Y4N2Te3(001) surface in P21/c, Te termination above 2 Te, from the bulk band edges
functional: r2SCAN+rVV10
ionization potential: 5.37 eV

stannite-type Cu2CdSnTe4(110) surface, CdSnTe2 termination above Cu2Te2, from the bulk band edges
functional: HSE06
ionization potential: 5.36 eV

Zn2Ge3O8(100) surface in P4332, half a plane of Zn termination above Ge3O8, 2 Zn, Ge3O8, 2 Zn, Ge3O8, 2 Zn and Ge3O8, from the bulk band edges
functional: HSE06
ionization potential: 8.37 eV

chalcopyrite ZnGeP2(101) surface, half a plane of P termination above Zn, P and Ge, from the bulk band edges
functional: HSE06
ionization potential: 5.15 eV